{"compound": "Ba-Mg-Ag-Sn compound Ba2MgAg3Sn4", "space_group": "P-4m2", "system": "neutral silver vacancy (5-fold site), pure-element reservoirs, 30-atom supercell", "method": "r2SCAN meta-GGA", "defect formation enthalpy ΔHf [eV]": 0.82}
{"compound": "Rh-Cu compound Rh3Cu", "space_group": "P-6m2", "system": "neutral rhodium vacancy (next to 3 Cu and 9 Rh), Cu-rich limit, 36-atom supercell", "method": "r2SCAN+SOC", "remark": "doubtful: it includes the strain energy of another functional's geometry", "defect formation enthalpy ΔHf [eV]": 1.78}
{"compound": "nickel gold antimonide NiAu2Sb6", "space_group": "P-31m", "system": "neutral antimony interstitial, pure-element reservoirs, 27-atom supercell", "method": "DFT (PBEsol)", "defect formation enthalpy ΔHf [eV]": 0.74}
{"compound": "lanthanum palladium gold arsenide La2Pd3AuAs4", "space_group": "P-4m2", "system": "neutral oxygen interstitial, pure-element reservoirs, 30-atom supercell", "method": "HSE06 hybrid DFT", "remark": "doubtful: it includes the strain energy of another functional's geometry", "defect formation enthalpy ΔHf [eV]": -1.52}
{"compound": "Y-Rh-Au compound Y5RhAu4", "space_group": "P4/mmm", "system": "neutral yttrium-on-gold antisite defect (8-fold site), pure-element reservoirs, 40-atom supercell", "method": "SevenNet-l3i5 (machine-learned potential)", "defect formation enthalpy ΔHf [eV]": 2.53}
{"compound": "Cu3TaS3Te", "space_group": "R3m", "system": "neutral tantalum interstitial, pure-element reservoirs, 32-atom supercell", "method": "HSE06 hybrid DFT", "defect formation enthalpy ΔHf [eV]": 3.86}
{"compound": "lithium copper titanium telluride LiCu3TiTe4", "space_group": "P-43m", "system": "neutral copper vacancy, pure-element reservoirs, 36-atom supercell", "method": "HSE06 hybrid DFT", "remark": "doubtful: it includes the strain energy of another functional's geometry", "defect formation enthalpy ΔHf [eV]": 1.50}
{"compound": "silver mercury selenide Ag2HgSe2", "space_group": "C2/m", "system": "neutral selenium vacancy, pure-element reservoirs, 35-atom supercell", "method": "HSE06 hybrid DFT", "remark": "doubtful: it includes the strain energy of another functional's geometry", "defect formation enthalpy ΔHf [eV]": 1.45}
{"compound": "Sr-Al compound SrAl12", "space_group": "I4/mmm", "system": "neutral strontium vacancy, Al-rich limit, 52-atom supercell", "method": "DFT (PBEsol)", "defect formation enthalpy ΔHf [eV]": 1.91}
{"compound": "defect chalcopyrite HgGa2S4", "space_group": "I-4", "system": "neutral S interstitial, 35-atom cell, from the pure elements", "method": "PBEsol+D3(BJ)", "remark": "doubtful: it includes the strain energy of another functional's geometry", "defect formation enthalpy ΔHf [eV]": 1.12}
{"compound": "Au-Ag-Sn compound Au9Ag2Sn", "space_group": "P4/mmm", "system": "neutral tin-on-gold antisite defect (site 3 of 4), pure-element reservoirs, 24-atom supercell", "method": "DFT (PBEsol)", "remark": "doubtful", "defect formation enthalpy ΔHf [eV]": -0.33}
{"compound": "ScCuB", "space_group": "Cmcm", "system": "neutral Cu vacancy, 30-atom cell, from the pure elements", "method": "r2SCAN+rVV10", "remark": "doubtful: it includes the strain energy of another functional's geometry", "defect formation enthalpy ΔHf [eV]": 1.27}
{"compound": "indium gallium aluminum phosphide In3GaAl2P6", "space_group": "Pm", "system": "neutral phosphorus vacancy (site 5 of 6), pure-element reservoirs, 24-atom supercell", "method": "TM", "remark": "doubtful: it includes the strain energy of another functional's geometry", "defect formation enthalpy ΔHf [eV]": 3.07}
{"compound": "InGa5N5Sb", "space_group": "P3m1", "system": "neutral nitrogen vacancy (site 1 of 5), pure-element reservoirs, 36-atom supercell", "method": "PET-OMAD-S (machine-learned potential)", "defect formation enthalpy ΔHf [eV]": 2.35}
{"compound": "Pt-Cu-Al compound Pt2Cu3Al2", "space_group": "R3m", "system": "neutral aluminum vacancy (next to 6 Al, 3 Cu and 3 Pt), pure-element reservoirs, 28-atom supercell", "method": "DFT (PBEsol)", "defect formation enthalpy ΔHf [eV]": 1.46}
{"compound": "Cd4Hg2S5Te", "space_group": "C222", "system": "neutral sulfur vacancy (site 1 of 3), pure-element reservoirs, 24-atom supercell", "method": "DFT (PBEsol)", "defect formation enthalpy ΔHf [eV]": 1.78}
{"compound": "HfZrN2O", "space_group": "I4mm", "system": "neutral zirconium vacancy, pure-element reservoirs, 25-atom supercell", "method": "DFT (PBEsol)", "remark": "doubtful", "defect formation enthalpy ΔHf [eV]": 13.69}
{"compound": "Mg-Zn compound MgZn4", "space_group": "C2/m", "system": "neutral zinc vacancy, Zn-rich limit, 30-atom supercell", "method": "DFT (PBEsol)", "remark": "doubtful", "defect formation enthalpy ΔHf [eV]": 0.48}
{"compound": "Rh-Pd-In compound RhPdIn2", "space_group": "P4/mmm", "system": "neutral carbon interstitial, pure-element reservoirs, 32-atom supercell", "method": "MS-PBEl", "remark": "doubtful: it includes the strain energy of another functional's geometry", "defect formation enthalpy ΔHf [eV]": 3.58}
{"compound": "W-Zn compound WZn6", "space_group": "Fm-3m", "system": "neutral tungsten vacancy, Zn-rich limit, 28-atom supercell", "method": "HSE06 hybrid DFT", "remark": "doubtful: it includes the strain energy of another functional's geometry", "defect formation enthalpy ΔHf [eV]": 2.58}
{"compound": "barium strontium lead selenide Ba2SrPbSe4", "space_group": "P2/m", "system": "neutral lead-on-selenium antisite defect (next to 3 Ba, 2 Pb and 1 Sr), pure-element reservoirs, 32-atom supercell", "method": "r2SCAN meta-GGA", "defect formation enthalpy ΔHf [eV]": 4.23}
{"compound": "RbGeSbBr6", "space_group": "P312", "system": "neutral Rb interstitial, 27-atom cell, from the pure elements", "method": "r2SCAN+D3(BJ)-ATM", "remark": "doubtful: the cell's symmetry or starting geometry may have kept it from a lower structure", "defect formation enthalpy ΔHf [eV]": -1.41}
{"compound": "hafnium iodide HfI3", "space_group": "P-31m", "system": "neutral iodine interstitial, I-rich limit, 24-atom supercell", "method": "vdW-DF3-opt1", "remark": "doubtful: it includes the strain energy of another functional's geometry", "defect formation enthalpy ΔHf [eV]": 0.27}
{"compound": "Ca2Pt4CuGe3", "space_group": "P-4m2", "system": "neutral Ge vacancy (5-fold site), 30-atom cell, from the pure elements", "method": "r2SCAN meta-GGA", "defect formation enthalpy ΔHf [eV]": 2.02}
{"compound": "magnesium cadmium zinc oxide Mg2CdZnO4", "space_group": "Pm", "system": "neutral magnesium vacancy (site 1 of 4), pure-element reservoirs, 32-atom supercell", "method": "WC", "remark": "doubtful: it includes the strain energy of another functional's geometry", "defect formation enthalpy ΔHf [eV]": 8.42}
{"compound": "Zn4Se3Te", "space_group": "I-42m", "system": "neutral tellurium interstitial, pure-element reservoirs, 32-atom supercell", "method": "DFT (PBEsol)", "defect formation enthalpy ΔHf [eV]": 2.78}
{"compound": "Y-Ru-In compound YRuIn5", "space_group": "P4/mmm", "system": "neutral yttrium vacancy, pure-element reservoirs, 28-atom supercell", "method": "DFT (PBEsol)", "defect formation enthalpy ΔHf [eV]": 2.85}
{"compound": "scandium zirconium zinc nitride ScZr2ZnN", "space_group": "P4/mmm", "system": "neutral zirconium vacancy, pure-element reservoirs, 30-atom supercell", "method": "HSE06 hybrid DFT", "remark": "doubtful: it includes the strain energy of another functional's geometry", "defect formation enthalpy ΔHf [eV]": 2.32}
{"compound": "Mg-Sc-Fe compound MgSc3Fe8", "space_group": "R3m", "system": "neutral iron vacancy (site 2 of 4), pure-element reservoirs, 36-atom supercell", "method": "DFT (PBEsol)", "defect formation enthalpy ΔHf [eV]": 2.62}
{"compound": "Sr-Mg-Y compound SrMg5Y4", "space_group": "P4/mmm", "system": "neutral magnesium vacancy (site 1 of 3), pure-element reservoirs, 40-atom supercell", "method": "DFT (PBEsol)", "defect formation enthalpy ΔHf [eV]": 1.61}
{"compound": "potassium thorium copper sulfide KThCuS3", "space_group": "Cmcm", "system": "neutral sulfur vacancy (6-fold site), pure-element reservoirs, 36-atom supercell", "method": "HSE06 hybrid DFT", "remark": "doubtful: it includes the strain energy of another functional's geometry", "defect formation enthalpy ΔHf [eV]": 4.52}
{"compound": "magnesium zinc oxide MgZnO2", "space_group": "C222", "system": "neutral zinc vacancy (site 1 of 2), pure-element reservoirs, 24-atom supercell", "method": "DFT (PBEsol)", "defect formation enthalpy ΔHf [eV]": 5.97}